Calculated properties

When In2AlCrS6 [C2/c] is calculated with r2SCAN shifted to the HSE06 gap, the refractive index at 589 nm for light polarized at 13° to a is 2.77, the RI at 589 nm (22° from the c axis) is 2.86 and the index of refraction for b-polarized light (589 nm) is 2.88.